First-principles data

Compound; Space group; Theory; Result
As1 H2 O4 Tl1; I-42d, no. 122; r²SCAN; "H–O nearest-neighbor distance 1.20 Å; As–O nearest-neighbor distance 1.70 Å; Tl–O nearest-neighbor distance 2.91 Å"
Ba1 Ir1 Mg2 Zn1; P4/mmm, no. 123; r²SCAN; "Ir–Zn nearest-neighbor distance 2.50 Å; Mg–Ir nearest-neighbor distance 2.52 Å; Ba–Mg nearest-neighbor distance 3.55 Å"
Co1 Cs1 F4; P-1, no. 2; r²SCAN+U; "Co–F nearest-neighbor distance 1.80 Å; Cs–F nearest-neighbor distance 3.04 Å"
As23 Cu44 Sr7; Fm-3m, no. 225; r²SCAN; "Cu–As nearest-neighbor distance 2.43 Å; Sr–As nearest-neighbor distance 3.18 Å"